Calculated properties

formula  case  functional  remark  C 1s CLS vs. the C site with 3 H and one C as bonded neighbors in gas-phase AcOH [eV]
α-cristobalite SiO2(101) with 4.9 single silanols per nm²  C atom (in C8H19HfN2O2; bonded to 3 H and C; C-C 1.49 Å) of the adsorbed product of the step O-Hf(NEtMe)3* + AcOH → O-Hf(NEtMe)2(OAc)* + HNEtMe (earlier: Hf(NEtMe)4 binds at O-H and loses NEtMe as HNEtMe), coverage 0.61 per nm²  HSE06 ΔSCF on r²SCAN+rVV10 geometries  not checked against measurements; the product may have lower forms  -0.43